FeBr2 [P-3m1] by revTPSS => ΔEf -0.45 eV per atom [experiment: formation enthalpy -0.8599 eV/atom (298.15 K, solution calorimetry)]